{"compound": "orthorhombic ordered Ge0.75Si0.25O2", "space_group": "Cmmm", "system": "temperature: 300", "method": "r2SCAN", "lattice thermal conductivity in its best direction at 300 K by the Boltzmann equation in r2SCAN [W/(m K)]": 47.54, "mean lattice thermal conductivity with one isotope of each element at 300 K by the Boltzmann equation in r2SCAN [W/(m K)]": 41.19, "share of the heat-carrying phonons' scattering that is by four-phonon collisions at 300 K by the Boltzmann equation in r2SCAN [%]": 2.4, "free path beyond which half of the heat is carried at 300 K by the Boltzmann equation in r2SCAN [nm]": 72.2, "lattice thermal conductivity along a at 300 K by the Boltzmann equation in r2SCAN [W/(m K)]": 36.97, "lattice thermal conductivity along b at 300 K by the Boltzmann equation in r2SCAN [W/(m K)]": 33.53}
{"compound": "orthorhombic RaTaNbSe4", "space_group": "Pbcm", "system": "temperature: 300", "method": "r2SCAN", "lattice thermal conductivity in its best direction at 300 K by the Boltzmann equation in r2SCAN [W/(m K)]": 3.66, "mean lattice thermal conductivity with one isotope of each element at 300 K by the Boltzmann equation in r2SCAN [W/(m K)]": 2.94, "share of the heat-carrying phonons' scattering that is by four-phonon collisions at 300 K by the Boltzmann equation in r2SCAN [%]": 4.3, "free path beyond which half of the heat is carried at 300 K by the Boltzmann equation in r2SCAN [nm]": 42.8, "lattice thermal conductivity along a at 300 K by the Boltzmann equation in r2SCAN [W/(m K)]": 3.66, "lattice thermal conductivity along b at 300 K by the Boltzmann equation in r2SCAN [W/(m K)]": 1.76}
{"compound": "ZnGa2GeN4", "space_group": "Pmn21", "system": "temperature: 300", "method": "r2SCAN", "lattice thermal conductivity in its best direction at 300 K by the Boltzmann equation in r2SCAN [W/(m K)]": 93.61, "mean lattice thermal conductivity with one isotope of each element at 300 K by the Boltzmann equation in r2SCAN [W/(m K)]": 98.40, "share of the heat-carrying phonons' scattering that is by four-phonon collisions at 300 K by the Boltzmann equation in r2SCAN [%]": 3.6, "free path beyond which half of the heat is carried at 300 K by the Boltzmann equation in r2SCAN [nm]": 552.6, "lattice thermal conductivity along a at 300 K by the Boltzmann equation in r2SCAN [W/(m K)]": 87.95, "lattice thermal conductivity along b at 300 K by the Boltzmann equation in r2SCAN [W/(m K)]": 88.68}
{"compound": "orthorhombic Sr2MgBi2", "space_group": "Cmc2_1", "system": "temperature: 300", "method": "r²SCAN+rVV10", "lattice thermal conductivity in its best direction at 300 K by the Boltzmann equation in r2SCAN [W/(m K)]": 2.01, "mean lattice thermal conductivity with one isotope of each element at 300 K by the Boltzmann equation in r2SCAN [W/(m K)]": 1.55, "share of the heat-carrying phonons' scattering that is by four-phonon collisions at 300 K by the Boltzmann equation in r2SCAN [%]": 8.9, "free path beyond which half of the heat is carried at 300 K by the Boltzmann equation in r2SCAN [nm]": 27.7, "lattice thermal conductivity along a at 300 K by the Boltzmann equation in r2SCAN [W/(m K)]": 2.01, "lattice thermal conductivity along b at 300 K by the Boltzmann equation in r2SCAN [W/(m K)]": 1.19}